{"compound": "rhombohedral Hf6PtSn", "space_group": "R-3", "method": "DFT-r2SCAN", "N(E) within ~0.4 eV of E_F [states/eV per atom]": 0.890, "energy difference ΔE with respect to the P-3 ordered configuration [meV atom⁻¹]": 32.39}
{"compound": "orthorhombic ZnVAlO4", "space_group": "Imma", "system": "spins ferromagnetic", "method": "DFT-r2SCAN", "N(E) within ~0.4 eV of E_F [states/eV per atom]": 0.208, "electron spin polarization in an energy window around E_F [%]": 100, "maximum local spin moment [μ_B]": 1.860}
{"compound": "monoclinic ordered HfS0.5Te1.5", "space_group": "C2/m", "method": "TM", "N(E) within ~0.4 eV of E_F [states/eV per atom]": 0.215}
{"compound": "orthorhombic CoPtNi2Si4", "space_group": "Fmm2", "system": "I4mm order with 100% unlike pairs", "method": "DFT-HSE06", "N(E) within ~0.4 eV of E_F [states/eV per atom]": 0.229}
{"compound": "Ir3RuO8", "space_group": "Immm", "method": "DFT-r2SCAN", "N(E) within ~0.4 eV of E_F [states/eV per atom]": 0.457}
{"compound": "orthorhombic VNiSi", "space_group": "Pnma", "system": "-1% biaxial strain in the (010) plane", "method": "rMS-RPBEl", "N(E) within ~0.4 eV of E_F [states/eV per atom]": 0.741}
{"compound": "orthorhombic Pd2As", "space_group": "Cmc2_1", "system": "-2.4% biaxial strain in the (001) plane", "method": "DFT-r2SCAN", "N(E) within ~0.4 eV of E_F [states/eV per atom]": 0.358, "elastic strain energy [meV atom⁻¹]": 7.707, "average in-plane stress (tensile positive) [GPa]": -3.148}
{"compound": "rhombohedral ordered Sn0.5Ge1.5C5", "space_group": "R3m", "method": "BLYP", "N(E) within ~0.4 eV of E_F [states/eV per atom]": 0.088}
{"compound": "orthorhombic NbMoTi2O8", "space_group": "C222", "method": "DFT-PBEsol", "remark": "doubtful: the average over energy may be far from the value at the Fermi level itself, and can even change the other way", "N(E) within ~0.4 eV of E_F [states/eV per atom]": 0.444}
{"compound": "monoclinic VMo3S7Se", "space_group": "Cm", "system": "-3% uniaxial strain along [001]", "method": "HSE06+D3(BJ)", "N(E) within ~0.4 eV of E_F [states/eV per atom]": 0.196, "elastic strain energy [meV atom⁻¹]": 11.69, "uniaxial stress (tension positive) [GPa]": -7.518}
{"compound": "orthorhombic ordered TaAs0.5P0.5", "space_group": "Imm2", "system": "Imm2 order with 17% unlike pairs", "method": "DFT (LDA)", "N(E) within ~0.4 eV of E_F [states/eV per atom]": 0.205}
{"compound": "Pd2AuMg", "space_group": "P42/mmc", "system": "+1.5% uniaxial strain along [110], other dimensions held", "method": "rev-vdW-DF2", "N(E) within ~0.4 eV of E_F [states/eV per atom]": 0.310}
{"compound": "orthorhombic Nb6MoPd", "space_group": "Fmmm", "method": "TPSS", "N(E) within ~0.4 eV of E_F [states/eV per atom]": 0.870}
{"compound": "hexagonal Sc3TiP2", "space_group": "P6_3/mmc", "system": "at 6 GPa", "method": "DFT-PBEsol", "N(E) within ~0.4 eV of E_F [states/eV per atom]": 0.790}
{"compound": "tetragonal mercury monoxide", "method": "DFT (LDA)", "N(E) within ~0.4 eV of E_F [states/eV per atom]": 0.376}
{"compound": "orthorhombic Y5ScPt3Pd3", "space_group": "Imm2", "method": "DFT-PBEsol", "N(E) within ~0.4 eV of E_F [states/eV per atom]": 0.624, "arithmetic mean of the Voigt and Reuss shear moduli [GPa]": 35.84, "VRH-averaged elastic modulus E [GPa]": 97.34, "Poisson's ratio (Hill)": 0.358, "longitudinal acoustic velocity (polycrystalline average) [km s⁻¹]": 4.106, "polycrystalline shear wave velocity [km s⁻¹]": 1.932}
{"compound": "paramontroseite vanadium(IV) oxide", "system": "-1.6% biaxial strain in the (010) plane", "method": "DFT-r2SCAN", "N(E) within ~0.4 eV of E_F [states/eV per atom]": 0.410, "electron spin polarization in an energy window around E_F [%]": 99.90, "maximum local spin moment [μ_B]": 0.837, "elastic strain energy [meV atom⁻¹]": 3.025, "average in-plane stress (tensile positive) [GPa]": -2.930}
{"compound": "rhombohedral ordered CaNiSi0.75Ge0.25", "space_group": "R3", "method": "DFT-PBEsol", "N(E) within ~0.4 eV of E_F [states/eV per atom]": 0.388}
{"compound": "TaWMo2Co12", "space_group": "P-6m2", "system": "-2% biaxial strain in the (0001) plane", "method": "DFT-r2SCAN", "N(E) within ~0.4 eV of E_F [states/eV per atom]": 0.654, "electron spin polarization in an energy window around E_F [%]": -11.83, "maximum local spin moment [μ_B]": 0.823, "elastic strain energy [meV atom⁻¹]": 17.83, "average in-plane stress (tensile positive) [GPa]": -12.73}
{"compound": "trigonal Pd2AuCuSn4", "space_group": "P-3m1", "method": "DFT-HSE06", "N(E) within ~0.4 eV of E_F [states/eV per atom]": 0.270}
{"compound": "tetragonal Pd4Mg3Al", "space_group": "P4/mmm", "system": "P4/mmm order with 33% unlike pairs", "method": "AM05", "N(E) within ~0.4 eV of E_F [states/eV per atom]": 0.364}
{"compound": "orthorhombic ordered CaNbSn0.5Ge0.5", "space_group": "Cmcm", "method": "DFT-r2SCAN", "N(E) within ~0.4 eV of E_F [states/eV per atom]": 0.610}
{"compound": "trigonal SnTeSe", "space_group": "P-3m1", "method": "MN15-L", "N(E) within ~0.4 eV of E_F [states/eV per atom]": 0.384}
{"compound": "orthorhombic IrIn2", "space_group": "Fddd", "system": "+3% biaxial strain in the (001) plane, other dimensions held", "method": "DFT-r2SCAN", "N(E) within ~0.4 eV of E_F [states/eV per atom]": 0.538, "elastic strain energy [meV atom⁻¹]": 28.94, "average in-plane stress (tensile positive) [GPa]": 7.135}